First-principles data

triclinic C6H3I2NO3 (#2) / rVV10 / energy of formation -0.22 eV/atom
trigonal PbMg7S6Se2 (#156) / r²SCAN / energy of formation -1.44 eV/atom
Lu2Se3 (R-3) / SevenNet-l3i5 (machine-learned potential) / energy of formation -1.83 eV/atom
orthorhombic BaYLiSSe2 (#63) / AM05 (remark: doubtful: it includes the strain energy of another functional's geometry) / energy of formation -1.99 eV/atom
triclinic Sn4PbAs2 (#1) / r²SCAN (remark: doubtful: it includes the strain energy of another functional's geometry) / energy of formation 0.00 eV/atom
HfZr2SiO8 (Pmmn) / TPSS (remark: doubtful: it includes the strain energy of another functional's geometry) / energy of formation -3.20 eV/atom
tetragonal Hf2TaVCr8 (#115) / AM05 / energy of formation -0.07 eV/atom
rhombohedral CdHgZn3Se5 (#160) / GGA-PBEsol / energy of formation -0.52 eV/atom